Calculated properties

## SnPt₅ (space group R32)
r2SCAN results
mean net atomic charge of Pt from Bader analysis: -0.25 e
mean net atomic charge of Sn from Bader analysis: 1.24 e

## Bi₂Ti₆N (space group P3̄m1)
r2SCAN results
mean net atomic charge of Ti from Bader analysis: 0.83 e
mean net atomic charge of Bi from Bader analysis: -1.50 e
mean net atomic charge of N from Bader analysis: -1.96 e

## MnBa₂Si₂O₇ (space group P4₂/mnm)
r²SCAN+U results
mean net atomic charge of Ba from Bader analysis: 1.65 e
mean net atomic charge of Mn from Bader analysis: 1.51 e
mean net atomic charge of Si from Bader analysis: 3.30 e
mean net atomic charge of O from Bader analysis: -1.63 e

## C12H12N2O4 (space group P-1)
r²SCAN+rVV10 results
mean net atomic charge of C from Bader analysis: 0.43 e
mean net atomic charge of H from Bader analysis: 0.22 e
mean net atomic charge of O from Bader analysis: -1.26 e
mean net atomic charge of N from Bader analysis: -1.37 e

## TaIr₃Ba₄O₁₂ (space group R3̄m)
r2SCAN results
mean net atomic charge of Ba from Bader analysis: 1.63 e
mean net atomic charge of Ir from Bader analysis: 1.57 e
mean net atomic charge of Ta from Bader analysis: 2.94 e
mean net atomic charge of O from Bader analysis: -1.18 e

## Ni12Pt2Ge7 (space group P-6)
r2SCAN results
mean net atomic charge of Ni from Bader analysis: -0.03 e
mean net atomic charge of Pt from Bader analysis: -0.51 e
mean net atomic charge of Ge from Bader analysis: 0.20 e

## Ag4Al3 (space group P-1)
r2SCAN results
mean net atomic charge of Ag from Bader analysis: -0.63 e
mean net atomic charge of Al from Bader analysis: 0.84 e

## ZnPt₂Rh (space group Cmmm)
r2SCAN results
mean net atomic charge of Rh from Bader analysis: 0.09 e
mean net atomic charge of Pt from Bader analysis: -0.40 e
mean net atomic charge of Zn from Bader analysis: 0.71 e

## ordered Cs₀.₅Li₀.₅PbBr₃ (space group R3)
r²SCAN+rVV10 results
mean net atomic charge of Cs from Bader analysis: 0.86 e
mean net atomic charge of Li from Bader analysis: 0.92 e
mean net atomic charge of Pb from Bader analysis: 1.20 e
mean net atomic charge of Br from Bader analysis: -0.70 e

## Cu₂LiAsSe₄ (space group I4̄2m)
r2SCAN results
mean net atomic charge of Li from Bader analysis: 0.88 e
mean net atomic charge of Cu from Bader analysis: 0.44 e
mean net atomic charge of As from Bader analysis: 0.61 e
mean net atomic charge of Se from Bader analysis: -0.59 e

## Zn₅Ir₂Sr₅ (space group C2/m)
r2SCAN results
mean net atomic charge of Sr from Bader analysis: 1.31 e
mean net atomic charge of Ir from Bader analysis: -1.64 e
mean net atomic charge of Zn from Bader analysis: -0.65 e

## orthorhombic perovskite MnKF₃ (space group Pnma)
r²SCAN+U results
mean net atomic charge of K from Bader analysis: 0.90 e
mean net atomic charge of Mn from Bader analysis: 1.64 e
mean net atomic charge of F from Bader analysis: -0.85 e

## Rh₂ScY (space group P4/mmm)
r2SCAN results
mean net atomic charge of Y from Bader analysis: 1.59 e
mean net atomic charge of Sc from Bader analysis: 1.59 e
mean net atomic charge of Rh from Bader analysis: -1.59 e

## HgTh₂ (space group I4/mcm)
r2SCAN results
mean net atomic charge of Th from Bader analysis: 0.66 e
mean net atomic charge of Hg from Bader analysis: -1.32 e

## In₆La₅Ca (space group Cmmm)
r2SCAN results
mean net atomic charge of Ca from Bader analysis: 1.32 e
mean net atomic charge of La from Bader analysis: 1.19 e
mean net atomic charge of In from Bader analysis: -1.21 e

## CoCuYBaO₅ (space group P4/nmm)
r²SCAN+U results
mean net atomic charge of Ba from Bader analysis: 1.58 e
mean net atomic charge of Y from Bader analysis: 2.25 e
mean net atomic charge of Cu from Bader analysis: 1.11 e
mean net atomic charge of Co from Bader analysis: 1.58 e
mean net atomic charge of O from Bader analysis: -1.30 e

## C₂₂H₂₆CdN₈O₆ (space group P1̄)
r²SCAN+rVV10 results
mean net atomic charge of Cd from Bader analysis: 1.30 e
mean net atomic charge of C from Bader analysis: 0.22 e
mean net atomic charge of O from Bader analysis: -0.58 e
mean net atomic charge of N from Bader analysis: -0.72 e
mean net atomic charge of H from Bader analysis: 0.12 e

## VCuS₃ (space group Pnma)
r2SCAN results
mean net atomic charge of Cu from Bader analysis: 0.56 e
mean net atomic charge of V from Bader analysis: 1.62 e
mean net atomic charge of S from Bader analysis: -0.73 e

## ZrCuZn (space group Immm)
r2SCAN results
mean net atomic charge of Zr from Bader analysis: 1.23 e
mean net atomic charge of Cu from Bader analysis: -0.72 e
mean net atomic charge of Zn from Bader analysis: -0.51 e

## ZrSc₂P₂ (space group P4/mbm)
r2SCAN results
mean net atomic charge of Sc from Bader analysis: 1.49 e
mean net atomic charge of Zr from Bader analysis: 0.78 e
mean net atomic charge of P from Bader analysis: -1.88 e

## Zr4BiAs2P (space group P-6m2)
r2SCAN results
mean net atomic charge of Zr from Bader analysis: 1.59 e
mean net atomic charge of Bi from Bader analysis: -1.20 e
mean net atomic charge of As from Bader analysis: -1.77 e
mean net atomic charge of P from Bader analysis: -1.63 e

## NpSrLi₂Cl₈ (space group P2/m)
r²SCAN+U results
mean net atomic charge of Li from Bader analysis: 0.92 e
mean net atomic charge of Sr from Bader analysis: 1.65 e
mean net atomic charge of Np from Bader analysis: 2.37 e
mean net atomic charge of Cl from Bader analysis: -0.73 e

## BiHg₃Li₄ (space group I4/mmm)
r2SCAN results
mean net atomic charge of Li from Bader analysis: 0.87 e
mean net atomic charge of Hg from Bader analysis: -0.78 e
mean net atomic charge of Bi from Bader analysis: -1.14 e

## SrPdAl9 (space group P63/mmc)
r2SCAN results
mean net atomic charge of Sr from Bader analysis: 1.33 e
mean net atomic charge of Pd from Bader analysis: -4.07 e
mean net atomic charge of Al from Bader analysis: 0.30 e

## Zn₃Ni₁₂Mn (space group P4/mmm)
r2SCAN results
mean net atomic charge of Mn from Bader analysis: 0.69 e
mean net atomic charge of Ni from Bader analysis: -0.14 e
mean net atomic charge of Zn from Bader analysis: 0.31 e

## ZrIn₃Cl₇ (space group Cm)
r²SCAN+rVV10 results
mean net atomic charge of In from Bader analysis: 0.82 e
mean net atomic charge of Zr from Bader analysis: 2.43 e
mean net atomic charge of Cl from Bader analysis: -0.70 e

## PtMoTiZr (space group F4̄3m)
r2SCAN results
mean net atomic charge of Zr from Bader analysis: 1.49 e
mean net atomic charge of Ti from Bader analysis: 1.36 e
mean net atomic charge of Mo from Bader analysis: -0.74 e
mean net atomic charge of Pt from Bader analysis: -2.11 e

## Na₂CoU₂(C₂O₄)₆·4H₂O (space group P1̄)
r²SCAN+U results
mean net atomic charge of Na from Bader analysis: 0.91 e
mean net atomic charge of Co from Bader analysis: 1.49 e
mean net atomic charge of U from Bader analysis: 2.81 e
mean net atomic charge of H from Bader analysis: 0.64 e
mean net atomic charge of C from Bader analysis: 1.76 e
mean net atomic charge of O from Bader analysis: -1.25 e

## Co₂MnCr (space group P4/mmm)
r2SCAN results
mean net atomic charge of Cr from Bader analysis: 0.64 e
mean net atomic charge of Mn from Bader analysis: 0.46 e
mean net atomic charge of Co from Bader analysis: -0.55 e

## NbTe₃ (space group Cmcm)
r²SCAN+rVV10 results
mean net atomic charge of Nb from Bader analysis: 1.29 e
mean net atomic charge of Te from Bader analysis: -0.43 e

## RhNiLa₃ (space group C2/m)
r2SCAN results
mean net atomic charge of La from Bader analysis: 1.01 e
mean net atomic charge of Ni from Bader analysis: -1.32 e
mean net atomic charge of Rh from Bader analysis: -1.72 e

## C₉H₁₄Br₅Cu₂N (space group P1̄)
r²SCAN+rVV10 results
mean net atomic charge of N from Bader analysis: -1.04 e
mean net atomic charge of H from Bader analysis: 0.08 e
mean net atomic charge of Cu from Bader analysis: 0.81 e
mean net atomic charge of C from Bader analysis: 0.08 e
mean net atomic charge of Br from Bader analysis: -0.49 e